compound; space group; case; method; remark; E_surf [J/m²]
La2Pd2O5; P42/m; (101) surface, 8.5 Å film; PBEsol; -; 1.39
tetragonal RhCo2Ni2Al5; No. 123; (101) surface plane, 5.6 Å thin film; r2SCAN; doubtful; 2.49
monoclinic bismuth tantalate; No. 8; (010) surface plane, 5.9 Å thin film; HSE06; -; 0.46
V2GaC MAX phase; -; (10-10) surface plane, 5.0 Å thin film; r2SCAN; -; 2.81
RaPbTeO6; P312; (11-20) surface, 11.0 Å film; PET-MAD-S 1.6 (machine-learned potential); -; 1.04
tetragonal Ir2NiO6; No. 136; (001) surface plane, 4.6 Å thin film; HSE12s; doubtful: it includes the strain energy of another functional's geometry; 2.85
ScIn2GaN4; Cm; (010) surface, 8.0 Å film; PBEsol; -; 1.94
Pb2SnSTe2; P3m1; (11-20) surface, 6.6 Å film; MS1; doubtful: it includes the strain energy of another functional's geometry; 0.34
SrY4Se5; C2/m; (100) surface, 11.8 Å film; r2SCAN; -; 0.95
orthorhombic ditantalum silicide; No. 62; (100) surface plane, 16.8 Å thin film; r²SCAN+SOC; -; 3.43
CaBi2F8; I4/mmm; (100) surface, 8.4 Å film; WC; doubtful: it includes the strain energy of another functional's geometry; 0.63
BeZnTe2; Pna21; (010) surface, 12.4 Å film; PBEsol+U; doubtful: it includes the strain energy of another functional's geometry; 0.38
orthorhombic Ga3NAsSb; No. 44; (100) surface plane, 11.2 Å thin film; r²SCAN+SOC; doubtful: it includes the strain energy of another functional's geometry; 0.29
Mg4Pd2Ag3; P-3m1; (10-10) surface, 15.6 Å film; HSE06; doubtful: it includes the strain energy of another functional's geometry; 1.13
monoclinic K2MgGeS4; No. 5; (100) surface plane, 10.6 Å thin film; r2SCAN; -; 0.35
Sr2ZnNAs; P21/m; (010) surface, 4.0 Å film; r2SCAN; -; 0.88